First-principles data

| crystal | space group | theory | volume from machine-learning force field relaxation without DFT refinement [A^3/atom] | formation energy of the structure optimised solely with a machine-learnt potential [eV per atom] | MLIP E_hull (MLIP-relaxed structure) [meV/atom] |
|---|---|---|---|---|---|
| Co5LiGe6 | P6/mmm | a learned potential, which relaxed it where DFT didn't | 13.98 | 0.089 | 346 |